DFT results

At the r2SCAN+U+rVV10 level, WHCl₆ [#2] shows a mean Bader charge (W) of 2.36 e, a mean Bader charge (H) of 0.43 e and a mean Bader charge (Cl) of -0.46 e. At the r2SCAN+rVV10 level, Li2Ba2USe5 [C2/m] shows a mean Bader charge (Li) of 0.88 e, a mean Bader charge (Ba) of 1.46 e, a mean Bader charge (U) of 1.96 e and a mean Bader charge (Se) of -1.33 e. According to DFT-r2SCAN, Sn₄PdRh₃Sr₂ [#115] has a mean Bader charge (Sr) of 1.42 e, a mean Bader charge (Rh) of -1.01 e, a mean Bader charge (Pd) of -0.74 e and a mean Bader charge (Sn) of 0.23 e. At the DFT-r2SCAN level, YLa₂S₃ [#139] shows a mean Bader charge (La) of 1.54 e, a mean Bader charge (Y) of 1.79 e and a mean Bader charge (S) of -1.62 e.